crystal & system & functional & remark & result \\
\hline
the reaction Al(N(CH3)2)Br2* → AlBr2* + N(CH3)2* on Al-terminated γ-TiAl(110) & - & harmonic transition-state theory on RPBE//rev-vdW-DF2 & - & log10 of the forward rate constant in s⁻¹ (200 °C) 5.3; log10 of the forward rate constant in s⁻¹ (300 °C) 6.7; log10 of the forward rate constant in s⁻¹ (400 °C) 7.7; log10 of the backward rate constant in s⁻¹ (300 °C, per site at unit coverages) 8.2; log10 of the reaction probability per collision from the gas (300 °C) -0.6 \\
amorphous In-Ga-Zn oxide (In:Ga:Zn = 4:2:3) & O atom (bonded to 3 In and 1 Zn; 3.19 Å from the defect) at interstitial H (charge -1; as H on metal; nearest metals Zn at 1.7 Å, Zn at 1.8 Å, In at 2.4 Å, In at 3.2 Å and Ga at 3.2 Å) & LAK on r2SCAN geometries & such values missed their lab check; a learned potential made the glass; usually not the lowest form at this charge; includes a lasting rearrangement of the glass & quadrupole coupling C_Q of ¹⁷O 2.55 MHz \\